Calculated properties

## thorium bismuth telluride (ThBiTe) (P4/nmm, tetragonal)
PET-OMat-S (machine-learned potential) results
K_0: 65 GPa

## TiNbRu2 (P4/mmm)
PBE results
K_0: 226 GPa

## titanium nitride
PBE results
K_0: 277 GPa
expt.: bulk modulus = 270 GPa (polycrystal, 298 K)

## TiVNbCo9 (P4mm)
MACE-MPA-0 (machine-learned potential) results
K_0: 209 GPa

## C5 Hf6 N1 (P-3m1, trigonal)
SevenNet-0 (machine-learned potential) results
K_0: 253 GPa

## Li2Pt intermetallic (P6/mmm, hexagonal)
LDA results
K_0: 79 GPa

## C1 Cl2 Ga2 (P-3m1, trigonal)
rVV10 results
K_0: 48 GPa

## niobium tin telluride (NbSn2Te6) (C2/m, monoclinic)
PET-OMat-S (machine-learned potential) results
K_0: 30 GPa

## Cd1 Pb1 Se1 Te1 (R3m, rhombohedral)
MACE-MPA-0 (machine-learned potential) results
K_0: 38 GPa

## S5 Te1 Zn6 (P3m1, trigonal)
PET-OMat-S (machine-learned potential) results
K_0: 59 GPa

## gallium aluminum phosphide (GaAl2P3) (I-4m2, tetragonal)
LDA results
K_0: 89 GPa

## ordered Hf0.5Ti0.5VO4 (Cm, monoclinic)
MACE-MPA-0 (machine-learned potential) results
K_0: 136 GPa